When La2PdGe3 (Fmmm) is calculated with r2SCAN, the resistivity times mean free path along worst axis is 30.0 ×10⁻¹⁶ Ω m². We ran r2SCAN on Y2Zn2InAl (Cm) and found that its resistivity times mean free path along worst axis is 26.7 ×10⁻¹⁶ Ω m² and its spin polarisation of current is 10 %. We ran r2SCAN on Y5Pt2As (I4/mcm) and found that its resistivity times mean free path along worst axis is 32.8 ×10⁻¹⁶ Ω m². We ran r2SCAN on Ho2OsGe2 (C2/m) and found that its resistivity times mean free path along worst axis is 44.7 ×10⁻¹⁶ Ω m².